optB86b-vdW+U predicts that NiCO5 (P1, no. 1) (remark: doubtful: the run may have ended in a false, metastable or unconverged electronic or spin state) has a net magnetization of 0.29 μB per atom.